crystal  system  theory  remark  result
Br/Ru(0001) with 7.9 Br atoms nm⁻² adsorbed on the originally clean surface  lateral cell area of 0.76 nm²  r2SCAN+rVV10  -  mean net atomic charge (Bader) of added Br with 2 Ru neighbours -0.36 e; ⟨d(Br–Ru)⟩ for added Br bonded to 2 Ru 2.561 Å
interstitial S inside the layer in free-standing monolayer WS2 (2H) under 4% biaxial tension  -  rev-vdW-DF2  the same atoms are lower as another defect; one charge is never the lowest in HSE06 (negative U); such values missed their lab check  (0/1−) thermodynamic transition level above the valence band edge 1.57 eV; (0/1−) thermodynamic transition level below the conduction band edge -0.56 eV; vacuum-aligned ε(0/-1) -4.17 eV